Simulation summary

| Formula | System | Functional | Remark | ¹⁷O QCC (C_Q) [MHz] |
|---|---|---|---|---|
| low-density amorphous structure of InGaZnO4 at 5.24 grams per cubic centimetre | O atom (bonded to 1 Ga and 2 Zn; to 1 In, 1 Ga and 1 Zn without the defect; 2.87 Å from the defect) at interstitial H (charge -1; as a hydroxyl; nearest metals Zn at 2.4 Å, Ga at 2.6 Å, In at 2.6 Å, In at 2.7 Å and Ga at 2.9 Å) | HSE06 on r2SCAN geometries | such values missed their lab check; a learned potential made the glass; metals trap two of the electrons, and in HSE06 such forms are almost never as stable as charge +1; the sign means little, as η is near 1 | -4.00 |